Computed values

tricarbonyl(2,3-dimethylbutadiene)ruthenium adsorbed on Ru(0001), with a full layer of H in fcc hollows, not dissociated, surface concentration 0.99E14 cm-2 by r2SCAN+rVV10 → shortest nonbonded distance from adsorbate H to surface Ru 3.08 Å